{"formula": "one HF molecule on free-standing monolayer h-BN with a ten-atom hole (two fused rings) whose 8 rim atoms each carry one H", "case": "the relaxed defect's two sides differ, and one is called the upper", "xc": "RPBE-D3(0) on r2SCAN+rVV10 geometries", "remark": "r2SCAN+rVV10 missed its lab check on the few such cases measured; partly strain, at r2SCAN+rVV10's lattice constant", "barrier to pass through the sheet from its physisorption well on the upper side [eV]": 0.088}
{"formula": "one Ne atom on free-standing monolayer h-BN with a ten-atom hole (two fused rings) whose 8 rim atoms each carry one H", "case": "the relaxed defect's two sides differ, and one is called the upper", "xc": "RPBE-D3(0) on r2SCAN+rVV10 geometries", "remark": "r2SCAN+rVV10 missed its lab check on the few such cases measured; partly strain, at r2SCAN+rVV10's lattice constant", "barrier to pass through the sheet from its physisorption well on the upper side [eV]": 0.038}